Simulation summary

tristrontium dibismuthide (R-3)
functional: HSE06 + spin-orbit coupling
intrinsic carrier density at room temperature: 8.6e+16 cm⁻³
intrinsic carrier density at 600 K: 2.2e+18 cm⁻³
intrinsic carrier density at 900 K: 9.6e+18 cm⁻³

molybdenum(VI) oxide (Cmcm)
functional: HSE06 + spin-orbit coupling
intrinsic carrier density at 600 K: 4.6e+15 cm⁻³
intrinsic carrier density at 900 K: 2.6e+17 cm⁻³

InGeSe3 (P-31m)
functional: r2SCAN + spin-orbit coupling
remark: The undoped crystal's own electrons and holes change the coefficient by 10 μV/K or more up to 10¹⁸ per cm³ at 900 K, and the second set's often at heavier doping and lower temperature too. Those values hang on the gap, and on giving electrons and holes the same relaxation time. r2SCAN usually makes a gap too narrow. HSE06 gives these bands a gap of 1.38 eV
intrinsic carrier density at 600 K: 1.5e+15 cm⁻³
intrinsic carrier density at 900 K: 8.1e+16 cm⁻³

AsCa3Sb (Pmmn)
functional: r2SCAN + spin-orbit coupling
remark: The undoped crystal's own electrons and holes change the coefficient by 10 μV/K or more up to 10¹⁸ per cm³ at 900 K, and the second set's often at heavier doping and lower temperature too. Those values hang on the gap, and on giving electrons and holes the same relaxation time. r2SCAN usually makes a gap too narrow. HSE06 gives these bands a gap of 1.19 eV
intrinsic carrier density at 600 K: 3.7e+15 cm⁻³
intrinsic carrier density at 900 K: 2.4e+17 cm⁻³

Cl4Cs2I2Pd (I4/mmm)
functional: r2SCAN + spin-orbit coupling
remark: The undoped crystal's own electrons and holes change the coefficient by 10 μV/K or more up to 10¹⁸ per cm³ at 600 K and up to 10¹⁹ at 900 K, and the second set's often at heavier doping and lower temperature too. Those values, of which some even have their sign reversed, hang on the gap, and on giving electrons and holes the same relaxation time. r2SCAN usually makes a gap too narrow. HSE06 gives these bands a gap of 1.30 eV
intrinsic carrier density at 600 K: 1.6e+17 cm⁻³
intrinsic carrier density at 900 K: 3.1e+18 cm⁻³

marcasite iron ditelluride (Pnnm)
functional: r2SCAN + spin-orbit coupling
remark: The undoped crystal's own electrons and holes change the coefficient by 10 μV/K or more up to 10¹⁹ per cm³ at 600 K and up to 10²⁰ at 900 K, and the second set's often at heavier doping and lower temperature too. Those values hang on the gap, and on giving electrons and holes the same relaxation time. r2SCAN usually makes a gap too narrow
intrinsic carrier density at room temperature: 1.2e+16 cm⁻³
intrinsic carrier density at 600 K: 2.3e+18 cm⁻³
intrinsic carrier density at 900 K: 2e+19 cm⁻³

GeAs4Se7 (P-3m1)
functional: r2SCAN + spin-orbit coupling
remark: The undoped crystal's own electrons and holes change the coefficient by 10 μV/K or more up to 10¹⁹ per cm³ at 600 K and up to 10²⁰ at 900 K, and the second set's often at heavier doping and lower temperature too. Those values, of which some even have their sign reversed, hang on the gap, and on giving electrons and holes the same relaxation time. r2SCAN usually makes a gap too narrow. HSE06 gives these bands a gap of 0.66 eV
intrinsic carrier density at room temperature: 2.5e+15 cm⁻³
intrinsic carrier density at 600 K: 8.2e+17 cm⁻³
intrinsic carrier density at 900 K: 7.9e+18 cm⁻³

As4BeCdGe2 (I-4)
functional: r2SCAN + spin-orbit coupling
remark: The undoped crystal's own electrons and holes change the coefficient by 10 μV/K or more up to 10¹⁸ per cm³ at 600 K and up to 10¹⁹ at 900 K, and the second set's often at heavier doping and lower temperature too. Those values hang on the gap, and on giving electrons and holes the same relaxation time. r2SCAN usually makes a gap too narrow. HSE06 gives these bands a gap of 0.91 eV
intrinsic carrier density at room temperature: 1.3e+14 cm⁻³
intrinsic carrier density at 600 K: 1e+17 cm⁻³
intrinsic carrier density at 900 K: 1.4e+18 cm⁻³

PrP5 (P21/m)
functional: DFT-HSE06
intrinsic carrier density at room temperature: 5e+14 cm⁻³
intrinsic carrier density at 600 K: 2.5e+17 cm⁻³
intrinsic carrier density at 900 K: 2.8e+18 cm⁻³

ordered AgIn0.5Al0.5Se2 (I-4)
functional: r2SCAN + spin-orbit coupling
remark: The undoped crystal's own electrons and holes change the coefficient by 10 μV/K or more up to 10¹⁸ per cm³ at 900 K, and the second set's often at heavier doping and lower temperature too. Those values hang on the gap, and on giving electrons and holes the same relaxation time. r2SCAN usually makes a gap too narrow. HSE06 gives these bands a gap of 1.57 eV
intrinsic carrier density at 600 K: 1.2e+15 cm⁻³
intrinsic carrier density at 900 K: 7.5e+16 cm⁻³

Li7Sn2 (Cmmm)
functional: r2SCAN + spin-orbit coupling
remark: The undoped crystal's own electrons and holes change the coefficient by 10 μV/K or more up to 10²⁰ per cm³ at 300 K, up to 10²¹ at 600 K and up to 10²¹ at 900 K, and the second set's often at heavier doping and lower temperature too. Those values, of which some even have their sign reversed, hang on the overlap, and on giving electrons and holes the same relaxation time. r2SCAN can close a real gap. HSE06 gives these bands no gap
intrinsic carrier density at room temperature: 1.4e+21 cm⁻³
intrinsic carrier density at 600 K: 1.4e+21 cm⁻³
intrinsic carrier density at 900 K: 1.5e+21 cm⁻³

P3Rb2 (Fmmm)
functional: HSE06 + spin-orbit coupling
intrinsic carrier density at 900 K: 2.7e+16 cm⁻³